Computed values

## K3O4F (I4/mmm, #139)
PBEsol results
formation energy: -1.30 eV per atom

## WSnO5 (C2, #5), +3% strain along the [010] axis, no transverse cell relaxation
PBEsol results
energy relative to the unstrained cell: 5.668 meV/atom
uniaxial stress, positive in tension: 5.489 GPa